DFT (r2SCAN) predicts that VCr3Mn (511) (space group Cmmm, #65) has a work function of 4.58 eV. DFT (r2SCAN) predicts that the (010) surface of Ti6Ge5 (space group Ibam) has a work function of 4.45 eV. DFT (r2SCAN) gives the (311) surface of C15 CaNi2 (space group Fd-3m) a work function of 3.16 eV. DFT (r2SCAN) gives ThCo3 (010) (space group Cmcm, #63) a work function of 2.29 eV. DFT (r2SCAN) gives Ni2Pd13 (2-10) (space group P-1, #2) a work function of 5.05 eV. DFT (r2SCAN) gives TiNiGe (101) (space group Pnma, #62) (non-spin-polarized) a work function of 4.14 eV. DFT (r2SCAN) gives Gd2CrNiSi4 (011) (space group Pmmn, #59) a work function of 3.40 eV. DFT (r2SCAN) predicts that Nb2VMn3 (11-20) (space group R-3m, #166) has a work function of 4.16 eV. DFT (r2SCAN) gives the (114) surface of NiTh4N4 (space group I4/mmm) (no spin) a work function of 2.23 eV. DFT (r2SCAN) gives Nb2ReCoB3 (131) (space group Cmcm, #63) a work function of 4.36 eV. DFT (r2SCAN) gives MgMn2B4 (001) (space group Immm, #71) a work function of 3.40 eV. DFT (r2SCAN) predicts that Co6Al19 (20-1) (space group C2/m, #12) (non-spin-polarized) has a work function of 4.03 eV.